Crystal  System  Theory  Remark  Result
gas-phase reaction AlBrCl2 → AlCl2 + Br  -  r2SCAN+rVV10//PBE0-D3(BJ)  not checked against measurements  reaction enthalpy at 298 K 406.7 kJ/mol
gas-phase reaction Al(C2H5)2(dmap) → Al(C2H5)(dmap) + C2H5  dmap: 1-dimethylamino-2-propoxide  rev-vdW-DF2//PBE0-D3(BJ)  not checked against measurements  reaction enthalpy at 298 K 313.0 kJ/mol
gas-phase reaction Te(NEtMe)2 → TeH(NEtMe) + MeN=CHMe  -  ωB97M-V//PBE0-D3(BJ)  not checked against measurements  reaction enthalpy at 298 K 48.0 kJ/mol; ΔrG (298 K, 1 bar) -9 kJ/mol; ΔrG (500 K, 1 bar) -50 kJ/mol; ΔrG (700 K, 1 bar) -91 kJ/mol
addition channel of the gas-phase MoOCl₄ + BH₃ reaction leading to MoH(BH₂O)Cl₄  -  ωB97M-V//ωB97X-D3(BJ)  not checked against measurements; a species has a lower, rearranged form  enthalpy of reaction at 298 K -36.2 kJ/mol; Gibbs free energy change for the reaction at 100 °C and 1 bar 8.1 kJ/mol; Gibbs free energy change for the reaction at 200 °C and 1 bar 20.6 kJ/mol; Gibbs free energy change for the reaction at 300 °C and 1 bar 33.1 kJ/mol; Gibbs free energy change for the reaction at 400 °C and 1 bar 45.4 kJ/mol